Calculations on As on the Te site (next to 3 Ti) in hexagonal TiMoTe$_{4}$ [No. 187] (1 out of 16) with MACE-MPA-0 (machine-learned potential) (remark: doubtful: it includes the strain energy of another functional's geometry) yield a substitution energy E$_{sub}$ of 0.55 eV.
Calculations on Sb substituting for Te in Cd2SeTe [P3m1] (1 in 9) with r²SCAN (remark: doubtful: it includes the strain energy of another functional's geometry) yield a substitution energy E$_{sub}$ of 1.76 eV.
With r²SCAN, we obtain for Ge on the Sn site in orthorhombic CFTS (Cu$_{2}$FeSnS$_{4}$) [No. 42] (1 out of 4) (remark: doubtful: it includes the strain energy of another functional's geometry) a substitution energy E$_{sub}$ of 0.11 eV.
With r²SCAN, we obtain for Ge on the Ga site in trigonal gallium arsenide (GaAs) [No. 156] (1 out of 18) (remark: doubtful: it includes the strain energy of another functional's geometry) a substitution energy E$_{sub}$ of 1.52 eV.
Calculations on Se on the S site (site 1 of 5) in trigonal Mo$_{4}$S$_{5}$Te$_{3}$ [No. 156] (1 out of 20) with r²SCAN (remark: doubtful: it includes the strain energy of another functional's geometry) yield a substitution energy E$_{sub}$ of 0.23 eV.
With r²SCAN, we obtain for Si substituting for As (next to 3 Ga and 1 In) in In3Ga4P5As2 [Cm] (1 in 4) a substitution energy E$_{sub}$ of 1.76 eV.
Calculations on Cd substituting for In in chalcopyrite CuInSe2 [I-42d] (1 in 8) with PET-MAD-S 1.6 (machine-learned potential) yield a substitution energy E$_{sub}$ of 0.19 eV.
With vdW-DF-cx, we obtain for Ga substituting for Sn (site 1 of 2) in MgCdSn2O6 [R3] (1 in 8) (remark: doubtful: it includes the strain energy of another functional's geometry) a substitution energy E$_{sub}$ of 1.29 eV.
With GGA-PBE, we obtain for Sn on the P site in rhombohedral lithium hexafluorophosphate (LiPF$_{6}$) [No. 148] (1 in every 4, with +3% equibiaxial strain parallel to (0001) in the ordered crystal's frame) a substitution energy E$_{sub}$ of 4.19 eV.
Calculations on Hg on the Cu site in tetragonal CZTSe (Cu$_{2}$ZnSnSe$_{4}$) [No. 121] (1 out of 8) with MACE-MPA-0 (machine-learned potential) yield a substitution energy E$_{sub}$ of 0.46 eV.
With GGA-PBEsol, we obtain for In on the Al site in CuPt-ordered GaAlAs$_{2}$ [No. 160] (1 out of 7) a substitution energy E$_{sub}$ of 0.57 eV.
With MACE-MPA-0 (machine-learned potential), we obtain for Se on the Cl site in cubic Ca$_{3}$AsCl$_{3}$ [No. 221] (1 out of 12) a substitution energy E$_{sub}$ of 1.23 eV.
Calculations on Sb on the Ge site in hexagonal SnGe [No. 186] (1 out of 18) with DFT-LDA (remark: doubtful: it includes the strain energy of another functional's geometry) yield a substitution energy E$_{sub}$ of 0.44 eV.
Calculations on In on the Mo site (site 1 of 2) in delta-molybdenum mononitride [No. 186] (1 out of 16) with r²SCAN (remark: doubtful: the cells may differ in a second way, such as a distortion that only some of them made, so their differences needn't come from the stated change) yield a substitution energy E$_{sub}$ of 3.47 eV.
With GGA-PBEsol, we obtain for Ba substituting for Rb in rock-salt RbH [Fm-3m] (1 in 27) (remark: doubtful) a substitution energy E$_{sub}$ of 0.07 eV.
With r²SCAN, we obtain for Sr on the Cs site in tetragonal CsOs$_{2}$O$_{6}$ [No. 141] (1 out of 4) (remark: doubtful: it includes the strain energy of another functional's geometry) a substitution energy E$_{sub}$ of -1.84 eV.
Calculations on Ge on the Ga site in tetragonal magnesium gallate (MgGa$_{2}$O$_{4}$) [No. 141] (1 out of 8) with PET-MAD-S 1.6 (machine-learned potential) yield a substitution energy E$_{sub}$ of 1.59 eV.
Calculations on Sn on the Mg site in cubic Mg$_{4}$Ag$_{3}$Au [No. 229] (1 out of 16) with PET-MAD-S 1.6 (machine-learned potential) yield a substitution energy E$_{sub}$ of 0.66 eV.
With GGA-PBE, we obtain for Bi on the Te site (next to 1 Cd and 3 Hg) in trigonal HgCd$_{2}$STe$_{2}$ [No. 156] (1 out of 8) a substitution energy E$_{sub}$ of 1.11 eV.
Calculations on Bi substituting for Se (next to 3 Mo) in MoWSe4 [P-6m2] (1 in 16) with r2SCAN+rVV10 (remark: doubtful: it includes the strain energy of another functional's geometry) yield a substitution energy E$_{sub}$ of 2.32 eV.
Calculations on Al on the Sn site (next to 3 Si and 1 Sn) in triclinic Sn$_{2}$Ge$_{3}$Si$_{3}$ [No. 1] (1 out of 8) with GGA-PBE yield a substitution energy E$_{sub}$ of 0.17 eV.
With r²SCAN, we obtain for Zn on the B site in orthorhombic rubidium tetrafluoroborate (RbBF$_{4}$) [No. 63] (1 out of 6) (remark: doubtful: it includes the strain energy of another functional's geometry) a substitution energy E$_{sub}$ of 6.21 eV.
Calculations on Ge on the As site in cubic Nb$_{6}$AlAs [No. 200] (1 out of 4) with rev-vdW-DF2 (remark: doubtful: it includes the strain energy of another functional's geometry) yield a substitution energy E$_{sub}$ of 0.49 eV.
Calculations on Hg on the In site in rhombohedral silver indium telluride (AgInTe$_{2}$) [No. 166] (1 out of 7) with r²SCAN yield a substitution energy E$_{sub}$ of 0.99 eV.
With PET-MAD-S 1.6+D3(BJ) (machine-learned potential), we obtain for P on the S site in monoclinic ZrSSe [No. 12] (1 out of 12) a substitution energy E$_{sub}$ of 2.44 eV.
Calculations on Cd on the Zn site in L12 NbZn$_{3}$ (1 out of 24) with GGA-PBE (remark: doubtful: it includes the strain energy of another functional's geometry) yield a substitution energy E$_{sub}$ of 0.64 eV.
Calculations on a Pb dopant on an In site ($\mathrm{Pb_{In}}$) in tetragonal Al$_{2}$GaInP$_{4}$ [P-42m] (1-in-4 replacement) with PET-OMat-S (machine-learned potential) yield a substitution energy E$_{sub}$ of 1.35 eV.
Calculations on Br on the Te site (site 2 of 3) in rhombohedral Bi$_{2}$Sb$_{2}$Se$_{3}$Te$_{3}$ [No. 160] (1 out of 12) with r2SCAN+D3(BJ) yield a substitution energy E$_{sub}$ of 0.03 eV.
Calculations on As on the Se site (next to 2 Ti and 1 Zr) in monoclinic ZrTiSe$_{2}$Te$_{2}$ [No. 6] (1 out of 8) with optB88-vdW (remark: doubtful: it includes the strain energy of another functional's geometry) yield a substitution energy E$_{sub}$ of 1.44 eV.
Calculations on B on the C site in trigonal Si$_{2}$CGe [No. 156] (1 out of 9) with RPBE (remark: doubtful: it includes the strain energy of another functional's geometry) yield a substitution energy E$_{sub}$ of -1.60 eV.
Calculations on P on the O site in delafossite PdCoO$_{2}$ (1 out of 14) with GGA-PBE yield a substitution energy E$_{sub}$ of 2.83 eV.
With GGA-PBEsol, we obtain for Zn substituting for Al (6-fold site) in MgAl2O4 [Imma] (1 in 8) (remark: doubtful: it includes the strain energy of another functional's geometry) a substitution energy E$_{sub}$ of 5.93 eV.